DFT results

Ni5PdCoFe7 (P4mm, #99) / WC / density of states within about 0.4 eV of the Fermi level: 0.931 states/eV per atom / spin polarisation near the Fermi level: -26.49 % / largest spin moment on one atom: 2.671 μB
pyrite IrO2 / DFT (PBE) (remark: doubtful) / density of states within about 0.4 eV of the Fermi level: 0.614 states/eV per atom
HgCr2S4 (Fd-3m) / LDA (VWN) (remark: doubtful) / density of states within about 0.4 eV of the Fermi level: 0.124 states/eV per atom / spin polarisation near the Fermi level: 45.82 %
ReMoO6 (P4mm) / rSCAN (remark: doubtful) / density of states within about 0.4 eV of the Fermi level: 0.162 states/eV per atom
Pt2VSi3 (Pmc2_1, #26), (001) biaxial strain, ε = -1.2% / TPSS / density of states within about 0.4 eV of the Fermi level: 0.336 states/eV per atom
V4CP2 (P-62m, #189) / DFT (PBEsol) / density of states within about 0.4 eV of the Fermi level: 0.622 states/eV per atom
TiRuSrBaO6 (I-4m2, #119) / DFT (r2SCAN) / density of states within about 0.4 eV of the Fermi level: 0.208 states/eV per atom / spin polarisation near the Fermi level: -96.24 % / largest spin moment on one atom: 1.134 μB
Mn3MoO8 (P2/m, #10), +2% biaxial strain parallel to (001), zero out-of-plane strain / DFT (PBE) (remark: doubtful) / density of states within about 0.4 eV of the Fermi level: 0.374 states/eV per atom / spin polarisation near the Fermi level: 7.21 %